With PET-OMat-S (machine-learned potential), we obtain for a neutral Cu vacancy in Ir3Cu (space group P4/mmm) (32-atom cell, Cu-rich) a defect formation energy of 1.63 eV.
Calculations on a neutral Te vacancy (4-fold site) in RuFeTe4 (space group P2/m) (24-atom cell, from the pure elements) with WC (remark: doubtful: it includes the strain energy of another functional's geometry) yield a defect formation energy of 3.60 eV.